DFT results

Calculations on a free-standing (100) slab of polar orthorhombic (Pca21) ZrO$_2$ with 6 cation layers (P ∥ c, 1 HCl(ads) per face, 26 Å² cell) with PBEsol on r2SCAN+rVV10 geometries (remark: not checked against measurements; the bare film is only metastable) yield an energy change from the bare film (per HCl taken up, negative if favorable) of -1.581 eV.
With HSE06 on r2SCAN+rVV10 geometries, we obtain for a slab model of the tetragonal HfO$_2$ (001) surface (P42/nmc, free-standing, 6 cation layers) (indexing cell: 3.6 × 3.6 × 5.2 Å, surface substitution: O → 2 Cl, count on each face: 1 per 25 Å² cell) (remark: not checked against measurements; the bare film is only metastable; it may have no barrier to the lower form; only metastable) an energy change from the bare film (per O replaced by 2 Cl, taking up HCl and giving off H2O, negative if favorable) of 0.049 eV and a change in ionisation energy from the bare film (from the bulk band edge, mean of both faces) of 0.96 eV.
With PBEsol on r2SCAN+rVV10 geometries, we obtain for a free-standing (101) film of 12 cation layers cut from polar orthorhombic (Pca21) Hf0.5Zr0.5O2 (polar axis c, Hf and Zr in alternate planes, with 1 × (F⁻ added on the positive face and O replaced by F on the negative face) per 37 Å² cell) (remark: not checked against measurements; the bare film is only metastable) an energy change from the bare film (per pair of charges put on the faces, taking up HF and giving off H2O, negative if favorable) of -4.353 eV.